Relaxed structures from a DFT study of an O vacancy near the interface of Hf0.5Zr0.5O2/SiO2 on Si(001)

They can include metastable forms and reference structures, such as a clean host or a free molecule. Learned potentials proposed many of the starting structures, and made any amorphous part.

A periodic cell (H8Hf34O259Si244Zr32, charge +2), relaxed in HSE06:
577
Lattice="10.8885 10.8885 0 -10.8885 10.8885 0 1.0861 -0.355 38.0228" pbc="T T T"
O -8.027 13.614 0.134
O 2.862 13.61 0.13
O -2.553 8.107 0.201
O -2.556 18.997 0.196
Si -1.42 9.268 0.282
Si -6.852 14.739 0.294
Si 4.035 14.736 0.291
Si -1.419 20.155 0.275
Si 1.605 1.729 0.419
Si 2.016 7.061 0.394
Si -6.774 9.389 0.436
Si 4.117 9.391 0.44
Si 1.604 12.614 0.414
Si 2.015 17.945 0.388
Si -3.674 6.973 0.507
Si -3.673 17.86 0.501
Si -1.704 3.572 0.627
Si -3.375 12.687 0.588
Si 7.512 12.685 0.593
Si -1.704 14.462 0.624
Si 0.251 8.151 1.562
Si -8.053 10.944 1.627
Si 2.836 10.944 1.628
Si 0.251 19.037 1.557
Si 3.033 5.459 1.727
Si -2.405 10.904 1.726
Si 8.486 10.901 1.725
Si -5.213 13.669 1.668
Si 5.674 13.67 1.668
Si 3.033 16.345 1.723
Si -2.569 5.386 1.81
Si -5.244 8.192 1.754
Si 5.646 8.189 1.754
Si -2.57 16.274 1.808
Si 0.112 2.76 1.858
Si 0.112 13.648 1.852
Si -1.094 6.793 3.007
Si -9.352 9.535 3.006
Si 1.537 9.538 3.009
Si -6.612 12.267 2.987
Si 4.276 12.268 2.988
Si -1.094 17.681 3.005
Si 1.567 4.156 3.077
Si -6.538 6.797 3.129
Si 4.352 6.798 3.134
Si -3.849 9.568 3.058
Si 7.041 9.567 3.058
Si 1.566 15.042 3.072
Si -1.096 1.29 3.196
Si -3.959 4.108 3.164
Si -1.095 12.181 3.194
Si -3.957 14.996 3.165
Si -2.533 2.707 4.439
Si 0.219 5.488 4.449
Si -7.968 8.188 4.387
Si -2.476 8.164 4.38
Si 2.92 8.191 4.392
Si -5.252 10.914 4.391
Si 5.636 10.915 4.39
Si -7.952 13.627 4.388
Si -2.53 13.595 4.44
Si 2.934 13.628 4.386
Si 0.222 16.374 4.445
Si -2.474 19.051 4.38
Si -5.239 5.467 4.542
Si -10.625 10.835 4.502
Si 0.263 10.838 4.503
Si -5.237 16.354 4.546
Si -1.152 4.089 5.777
Si 4.262 4.079 5.813
Si -3.826 6.834 5.809
Si 1.575 6.846 5.786
Si -6.596 9.539 5.764
Si -1.145 9.497 5.802
Si 4.293 9.544 5.768
Si -3.897 12.25 5.784
Si -9.276 12.257 5.795
Si 1.613 12.261 5.795
Si 6.989 12.252 5.784
Si -1.147 14.977 5.778
Si 4.258 14.97 5.809
Si -3.822 17.722 5.813
Si 1.578 17.731 5.782
Si -1.143 20.383 5.803
Si 0.217 2.726 7.135
Si 2.916 5.471 7.14
Si -5.221 8.189 7.143
Si 5.669 8.193 7.143
Si -2.518 10.884 7.12
Si 8.37 10.887 7.117
Si -5.239 13.614 7.147
Si 0.222 13.617 7.141
Si 5.644 13.619 7.145
Si 2.917 16.36 7.142
Si -2.492 5.447 7.17
Si 0.214 8.16 7.173
Si -7.929 10.9 7.165
Si 2.959 10.908 7.168
Si -2.484 16.334 7.171
Si 0.22 19.043 7.17
Si -1.167 1.361 8.481
Si -3.885 4.083 8.506
Si 1.563 4.112 8.491
Si -6.587 6.808 8.498
Si -1.141 6.807 8.54
Si 4.301 6.81 8.492
Si -9.307 9.524 8.506
Si -3.856 9.545 8.507
Si 1.578 9.533 8.507
Si 7.036 9.55 8.506
Si -1.163 12.248 8.482
Si -6.565 12.26 8.526
Si 4.321 12.271 8.531
Si -3.873 14.965 8.505
Si 1.57 15.003 8.499
Si -1.127 17.69 8.543
Si 2.957 2.777 9.833
Si 0.177 10.873 9.841
Si 11.066 10.867 9.831
Si -5.238 5.445 9.874
Si 0.211 5.439 9.887
Si 5.656 5.443 9.855
Si -7.927 8.176 9.871
Si -2.517 8.176 9.884
Si 2.959 8.182 9.863
Si 8.383 8.179 9.873
Si -5.187 10.908 9.879
Si 5.704 10.919 9.875
Si -2.523 13.591 9.87
Si 8.353 13.597 9.862
Si 2.962 13.676 9.852
Si 0.223 16.325 9.902
Si 1.567 1.377 11.077
Si 1.569 12.274 11.09
Si -1.201 4.086 11.204
Si -3.897 6.818 11.228
Si 1.587 6.818 11.214
Si 7.006 6.812 11.2
Si -6.526 9.531 11.211
Si 4.366 9.538 11.197
Si -1.18 14.96 11.219
Si 1.6 17.703 11.237
Si 4.322 4.097 11.258
Si -1.178 9.538 11.269
Si 9.717 9.538 11.267
Si -3.852 12.242 11.296
Si 7.033 12.253 11.299
Si 4.321 14.996 11.293
Si 0.179 2.656 12.436
Si -7.919 10.971 12.409
Si 2.979 10.976 12.408
Si 0.202 13.542 12.483
Si -2.551 5.465 12.585
Si 2.969 5.504 12.586
Si -5.199 8.18 12.649
Si 0.22 8.167 12.578
Si 5.71 8.18 12.608
Si -2.547 16.346 12.565
Si 2.976 16.406 12.643
Si 0.229 19.06 12.584
Si -2.549 10.845 12.71
Si 8.345 10.853 12.699
Si -5.212 13.616 12.653
Si 5.687 13.626 12.681
Si 1.539 4.043 13.709
Si 1.681 9.59 13.734
Si -9.219 9.605 13.756
Si 1.559 14.935 13.778
Si -1.161 6.818 13.938
Si -6.606 12.204 13.931
Si 4.291 12.199 13.943
Si 9.79 12.22 13.935
Si -1.154 17.692 13.919
Si 4.282 6.906 13.994
Si -1.092 12.191 13.956
Si -3.879 15.011 14.014
Si -6.621 6.931 14.081
Si 7.024 9.471 14.141
Si 7.015 15.028 14.056
Si -3.878 9.478 14.166
Si 2.624 2.516 15.07
Si 0.055 5.186 15.064
Si 2.645 13.383 15.123
Si 0.023 16.064 15.092
Si 0.563 0.192 15.168
Si -2.149 2.985 15.199
Si 3.323 8.74 15.158
Si -7.603 8.792 15.234
Si -5.783 10.412 15.239
Si 5.117 10.383 15.215
Si 0.586 11.04 15.176
Si -2.18 13.85 15.179
Si 5.854 5.775 15.3
Si -5.027 5.784 15.371
Si -2.64 7.848 15.489
Si 8.251 7.828 15.45
O 1.569 1.395 15.62
O 1.56 12.269 15.602
O -1.031 4.094 15.693
O -1.077 14.969 15.692
O 7.067 6.758 15.772
O -3.815 6.774 15.86
H 0.84 5.815 16.15
H 0.746 16.709 16.211
O 3.046 3.329 16.418
O -2.791 13.095 16.503
O 8.193 13.119 16.549
O 3.059 14.065 16.545
O 2.564 8.552 16.634
O 0.435 10.234 16.607
H -5.507 10.843 16.64
H 5.381 10.785 16.628
O 0.312 21.149 16.575
O 5.085 5.46 16.71
O 2.507 19.575 16.713
O 5.093 16.279 16.767
O -1.956 18.95 16.945
O -1.913 8.151 16.957
Si 1.439 9.325 17.511
Si 1.29 20.274 17.543
O 6.456 14.439 17.948
O -4.438 14.531 17.911
Si 2.572 3.414 17.953
O -0.839 5.984 18.015
Si -3.097 13.641 17.985
Si 7.863 13.649 18.03
O 1.051 4.015 18.083
Si 5.271 4.722 18.118
Si 2.533 14.225 18.058
O 1.04 14.907 18.105
Si -1.01 7.581 18.179
Si 5.278 15.517 18.167
O -0.865 16.823 18.177
Si -1.095 18.428 18.213
O 0.347 19.152 18.237
O 0.45 8.27 18.251
O -1.692 3.56 18.544
O -1.713 14.355 18.474
O 2.642 1.948 18.608
O 3.794 4.261 18.633
Si -0.389 4.553 18.64
O 2.264 10.184 18.63
O -8.949 10.296 18.719
O 3.809 15.032 18.708
Si -0.429 15.344 18.677
O 2.402 12.816 18.827
O 7.489 12.441 19.014
O -3.561 12.454 18.961
O -4.977 5.566 19.34
O 5.874 5.652 19.311
Si -8.86 11.686 19.537
O -1.718 7.895 19.65
Si 2.083 11.459 19.615
O -1.897 18.766 19.625
O 0.525 1.299 19.922
O -4.552 10.134 19.911
O 6.617 10.156 20.028
O 0.512 11.403 20.039
O -2.011 10.809 20.107
Si -3.536 11.391 20.146
O -0.154 4.817 20.218
Si 7.504 11.505 20.307
O -0.239 15.383 20.292
O 9.087 11.195 20.548
Si -4.583 16.175 20.823
Si -4.531 5.306 20.864
O -8.002 11.526 20.897
Si -0.697 10.993 20.975
O 2.948 11.419 20.982
Si -0.524 1.1 21.103
O -3.141 15.497 21.105
Si -1.674 8.191 21.221
Si -1.736 19.009 21.21
O -3.041 4.813 21.253
Hf -4.997 8.886 21.336
Hf 5.929 8.874 21.323
O -4.579 6.8 21.516
O 6.321 6.757 21.532
O -5.666 15.136 21.465
O 5.302 15.139 21.537
O -0.548 9.397 21.601
O -3.743 12.017 21.616
O 3.181 5.83 21.711
O 7.02 12.171 21.688
O -0.542 19.898 21.657
O 3.217 16.674 21.767
O -0.852 2.51 21.924
Zr -1.093 4.573 21.854
O -6.815 8.29 21.915
O 4.072 8.316 21.946
Zr -1.286 15.563 21.867
O -3.041 8.73 21.96
O -1.606 17.558 22.025
O -1.399 6.872 22.143
O 7.81 8.654 22.053
O 2.824 3.202 22.224
Si 3.836 4.441 22.228
O 1.468 7.755 22.194
O -0.722 11.895 22.282
O 2.884 14.056 22.288
Si 3.905 15.306 22.296
O 1.495 18.581 22.275
O 0.119 0.353 22.394
Si 2.956 7.25 22.423
Si 2.98 18.115 22.451
O 5.36 10.322 22.642
O -5.574 10.371 22.615
Hf -7.755 11.966 22.791
Hf 3.136 11.98 22.866
O 0.436 4.875 23.201
O 0.289 15.573 23.176
Zr 0.664 20.18 23.2
Zr -3.281 6.705 23.314
O -8.332 10.013 23.334
Zr 7.549 6.767 23.407
Zr 0.707 9.164 23.369
O 2.456 9.999 23.392
Hf -4.309 11.814 23.518
Hf 6.579 11.788 23.584
O -6 12.878 23.587
O 4.9 12.884 23.637
O 1.439 12.677 23.668
O 1.592 1.857 23.79
O -4.454 16.005 23.826
O 3.816 4.674 23.883
O -2.006 4.928 23.939
O -4.388 5.112 23.882
O -2.472 13.114 23.931
O 3.845 15.539 23.939
Hf -0.454 1.603 24.002
O 8.408 12.912 24.04
O -2.083 15.928 23.974
O 3.29 7.27 24.091
O -4.988 7.686 24.065
O 5.839 7.682 24.132
O 3.36 18.163 24.109
Hf 1.858 3.855 24.242
Zr 4.425 9.248 24.201
Zr -6.465 9.273 24.19
Hf -0.528 12.46 24.213
Hf 1.819 14.726 24.218
O -0.273 10.57 24.742
O -2.164 7.453 24.838
O 0.582 7.814 24.791
O 10.623 10.681 24.801
Zr -0.46 16.964 24.816
O -2.156 18.432 24.843
O 0.563 18.777 24.764
Zr -0.479 5.993 24.855
O -4.61 10.23 24.88
Hf 5.018 5.96 25.035
O 6.229 10.203 24.953
Hf 5.058 16.889 25.041
O -7.153 11.238 25.12
O 3.695 11.253 25.068
Zr -3.415 14.624 25.053
Zr 7.513 14.552 25.064
O 0.106 3.146 25.314
O 0.134 14.052 25.364
O 1.424 16.427 25.406
O -4.273 12.634 25.512
O 1.396 5.499 25.558
O 6.586 12.618 25.578
Zr -6.334 13.107 25.756
Zr 4.563 13.144 25.777
O 2.692 13.879 25.905
O -5.327 14.951 25.942
O 2.731 3.039 25.951
O 5.597 14.959 25.962
Hf 2.178 7.315 26.144
O -7.171 8.815 26.1
O 3.706 8.816 26.104
Hf 2.165 18.254 26.069
O 6.742 6.267 26.338
O -4.199 6.326 26.395
O 3.785 6.081 26.59
O -2.275 9.763 26.555
O 8.626 9.804 26.607
O 3.766 16.969 26.564
O -1.123 6.012 26.704
O -1.084 16.903 26.657
Zr -4.073 10.67 26.783
Zr 6.821 10.662 26.833
O 1.476 0.822 26.918
Hf -2.599 7.612 26.854
Hf 8.309 7.628 26.861
O 1.275 9.131 26.941
Hf -0.375 10.41 26.886
Hf 10.541 10.485 26.855
O 1.421 11.669 26.857
O 1.284 20.055 26.945
O -2.891 3.795 26.954
Zr -7.864 10.506 27
Zr 3.01 10.512 26.976
O -1.001 12.352 26.958
O -2.903 14.665 26.951
O -0.933 1.515 27.116
Hf 0.939 2.759 27.235
Hf 0.96 13.621 27.25
O -6.14 11.798 27.376
O 4.699 11.801 27.37
O -4.371 8.849 27.615
O 6.544 8.802 27.613
Zr -4.383 4.962 27.956
Zr -4.364 15.84 27.953
O -0.913 7.965 28.095
O 1.899 17.792 28.095
O -0.92 18.824 28.099
O 1.956 6.918 28.163
O -3.606 12.039 28.209
O 7.277 12.072 28.225
O -0.496 14.811 28.244
O -0.495 3.96 28.279
O 2.263 3.786 28.402
Hf -2.013 13.389 28.407
O 2.28 14.683 28.363
Hf 8.882 13.43 28.462
O -5.95 14.58 28.496
O 4.929 14.575 28.486
Zr 3.399 5.474 28.602
O -2.878 6.229 28.618
Zr 3.365 16.409 28.563
O -2.85 17.091 28.6
Hf -0.92 16.761 28.835
Hf -0.952 5.886 28.865
O -5.678 6.436 28.915
O 5.243 6.418 28.916
O -0.281 10.377 28.917
O 10.614 10.355 28.931
O -8.109 9.741 28.963
O 2.747 9.78 28.953
Zr 0.827 8.531 29.076
Zr 0.82 19.428 29.061
Zr -5.268 12.789 29.267
Zr 5.624 12.819 29.271
O 0.911 1.892 29.425
O 0.944 12.774 29.374
O -3.559 14.361 29.448
Hf -5.102 8.371 29.467
Hf 5.797 8.353 29.466
O 7.31 14.396 29.473
O -5.463 10.508 29.708
O 5.424 10.485 29.662
O -7.145 12.418 29.932
O 3.758 12.426 29.948
O 0.185 6.952 30.192
O 0.194 17.836 30.18
Hf 2.352 2.971 30.297
O -1.607 12.777 30.292
O 9.257 12.787 30.335
Hf 2.37 13.879 30.273
O 2.901 15.993 30.431
O 2.931 5.097 30.46
O -3.498 8.242 30.456
O 7.402 8.241 30.453
Hf -7.255 10.397 30.605
Hf 3.644 10.398 30.584
Zr 0.005 11.413 30.663
Zr 10.885 11.395 30.666
O -1.334 4.698 30.823
O -1.321 15.574 30.804
O -6.452 8.514 30.969
O 4.429 8.507 30.951
O 0.857 9.385 30.965
O 0.881 20.267 30.967
O -5.043 13.435 31.306
O 5.856 13.422 31.316
Zr -2.955 14.169 31.472
Zr 7.929 14.162 31.502
O 1.97 11.773 31.65
O 1.977 0.882 31.661
O 1.056 3.716 31.729
O 1.061 14.581 31.71
Si -0.304 4.53 32.05
Si -3.162 8.436 32.023
Si 7.735 8.433 32.022
Si -0.293 15.405 32.033
O 3.516 14.285 32.127
O 3.498 3.381 32.154
O -3.805 4.967 32.166
O -3.803 15.854 32.151
Hf 0.291 18.771 32.243
O 2.412 7.23 32.331
O -1.704 7.869 32.272
Hf 0.281 7.889 32.255
O 2.42 18.118 32.329
O -1.696 18.756 32.27
O -3.396 9.985 32.387
O 7.49 9.98 32.392
O -0.995 11.049 32.358
O 9.889 11.038 32.368
Zr 2.525 5.199 32.575
Si -6.05 13.505 32.594
Si 4.838 13.505 32.593
Zr 2.534 16.091 32.563
O 0.352 5.84 32.708
O 3.212 9.862 32.737
O -3.073 12.623 32.671
O 7.81 12.618 32.704
O 0.366 16.716 32.686
O -4.366 7.628 32.845
O 6.526 7.623 32.834
O -7.678 9.86 32.757
O -6.608 12.008 32.928
O 4.27 12.014 32.927
O 4.755 5.986 33.036
Hf -6.815 7.98 33.048
Hf 4.069 7.977 33.04
Si -2.47 11.172 33.008
Si 8.417 11.164 33.021
O 4.753 16.875 33.039
Si -8.128 11.387 33.064
Si 2.754 11.386 33.051
O -1.104 14.505 33.142
O -1.113 3.62 33.153
Si -4.49 5.978 33.193
Si 6.402 5.975 33.183
O -5.449 14.211 33.927
O 5.435 14.212 33.927
O 0.294 8.752 34.024
O 0.304 19.627 34.017
O 1.937 0.808 34.376
O 1.934 11.691 34.366
O 2.46 5.256 34.513
O 2.456 16.141 34.502
O -3.681 5.87 34.596
O -2.626 10.996 34.621
O 8.263 10.981 34.634
O -3.676 16.753 34.586
Si -0.891 3.456 34.822
Si -0.887 14.346 34.812
O 3.43 7.664 34.887
O 3.427 18.547 34.892
O 0.635 13.783 35.146
O 0.636 2.901 35.151
O -1.615 7.481 35.331
O -2.087 13.418 35.316
O 8.804 13.409 35.326
O -1.615 18.369 35.324
O 3.495 2.55 35.396
O -1.244 4.928 35.367
O 3.493 13.432 35.392
O -1.238 15.819 35.356
Si 1.968 1.966 35.528
Si 2.463 6.511 35.542
Si -0.131 8.17 35.465
Si 1.967 12.846 35.522
Si -5.769 13.699 35.466
Si 5.117 13.695 35.464
Si 2.46 17.391 35.538
Si -0.128 19.053 35.459
Si -2.388 6.08 35.575
O -4.676 12.481 35.595
O 6.211 12.478 35.592
Si -2.385 16.966 35.566
Si -3.065 12.162 35.653
Si 7.821 12.154 35.657
O 0.954 7.023 35.8
O 0.95 17.901 35.801
O -0.075 9.241 36.705
O -5.447 14.7 36.706
O 5.44 14.697 36.704
O -0.073 20.125 36.698
O 1.887 1.268 36.982
O 2.884 5.939 36.993
O 1.887 12.149 36.976
O 2.884 16.819 36.989
O -3.009 6.012 37.066
O -2.717 11.711 37.146
O -3.006 16.897 37.058
H -5.043 9.607 37.246
H 5.848 9.606 37.249
O 8.163 11.707 37.154
H -0.155 3.629 37.309
H -0.157 14.52 37.304
O -6.773 7.905 37.98
O 4.117 7.908 37.984
